Computed values

formula, system, theory, remark, result
elementary step CHCC* + * → CH* + C2* on Mo(321), -, rev-vdW-DF2, -, length of the breaking C-C bond at the TS 1.89 Å; magnitude of the TS imaginary frequency with the slab atoms held fixed 350 cm-1; net adsorbate charge at the transition state from Bader analysis -2.20 e; ΔE_ZPE‡ for the forward reaction -0.08 eV
the reaction CCO* → CO* + C* on Ir(111), -, rev-vdW-DF2, -, length of the breaking C-C bond at the TS 1.85 Å; magnitude of the TS imaginary frequency with the slab atoms held fixed 449 cm-1; net adsorbate charge at the transition state from Bader analysis -0.48 e; ΔE_ZPE‡ for the forward reaction -0.06 eV
dissociation of an adsorbed C6 chain into CCCC* and C2* on the Ni/Si-terminated NiSi(111) surface, chain-C6: a chain of bare carbon atoms, rev-vdW-DF2, "the saddle has no imaginary mode on a rigid slab; the barrier may be too low, as DFT didn't follow the whole path", length of the breaking C-C bond at the TS 2.31 Å; net adsorbate charge at the transition state from Bader analysis -4.84 e; ΔE_ZPE‡ for the forward reaction -0.09 eV
ring opening of adsorbed cyclo[C(CH₃)(O)CHCHCHCH] to CH₃C(O)CHCHCHCH* on Rh(211), -, rev-vdW-DF2, -, length of the breaking C-C bond at the TS 2.00 Å; magnitude of the TS imaginary frequency with the slab atoms held fixed 343 cm-1; net adsorbate charge at the transition state from Bader analysis -0.55 e; ΔE_ZPE‡ for the forward reaction -0.07 eV
elementary step CH₂C(CH₂)CO* + * → CH₂CCH₂* + CO* on Ru(101̄1), -, rev-vdW-DF2, -, length of the breaking C-C bond at the TS 1.72 Å; magnitude of the TS imaginary frequency with the slab atoms held fixed 292 cm-1; net adsorbate charge at the transition state from Bader analysis -0.72 e; ΔE_ZPE‡ for the forward reaction -0.07 eV
CH₂C(CH)NC(CH₃)NC(CH₂)CH₂* → CH₂C(CH₂)NC(CH₃)NCCH₂* + CH* on Ni-terminated δ-Ni₂Si(100) (b < a < c), -, rev-vdW-DF2, -, length of the breaking C-C bond at the TS 2.05 Å; magnitude of the TS imaginary frequency with the slab atoms held fixed 339 cm-1; net adsorbate charge at the transition state from Bader analysis -1.75 e; ΔE_ZPE‡ for the forward reaction -0.09 eV
surface reaction CHC_ads → CH_ads + C_ads at the Al-terminated (100) surface of RuAl, -, rev-vdW-DF2, -, length of the breaking C-C bond at the TS 2.32 Å; magnitude of the TS imaginary frequency with the slab atoms held fixed 171 cm-1; net adsorbate charge at the transition state from Bader analysis -3.30 e; ΔE_ZPE‡ for the forward reaction -0.07 eV
elementary step CHCCH* + * → CHC* + CH* on Cu(111), -, rev-vdW-DF2, -, length of the breaking C-C bond at the TS 2.10 Å; magnitude of the TS imaginary frequency with the slab atoms held fixed 352 cm-1; net adsorbate charge at the transition state from Bader analysis -0.93 e; ΔE_ZPE‡ for the forward reaction -0.08 eV
decomposition of adsorbed CCO to adsorbed CO and adsorbed atomic carbon on the Pt(111) surface, -, rev-vdW-DF2, -, length of the breaking C-C bond at the TS 1.97 Å; magnitude of the TS imaginary frequency with the slab atoms held fixed 436 cm-1; net adsorbate charge at the transition state from Bader analysis -0.25 e; ΔE_ZPE‡ for the forward reaction -0.07 eV